Task: estimate the r²SCAN+rVV10 result for the reaction Sn-O + NH3 → Sn-NH2 + H-O of one molecule with one Sn-O bond in amorphous phase of ZnSnO3 (at the TS of a representative 2.06 Å Sn–O bond, attacked Sn with 6 O neighbours, leaving O with 2 Zn and 2 Sn at 91°, 98°, 104° to the bond) (remark: a learned potential made the glass; other bonds change too; the attacked bond doesn't fully break).
Answer: Sn–O distance (attacked atom to leaving atom) 2.19 Å, Sn···N separation of the attacked centre and the guest molecule's N 2.65 Å, distance between the attacking molecule's nitrogen and the transferring hydrogen 1.50 Å and leaving O–transferred H separation 1.04 Å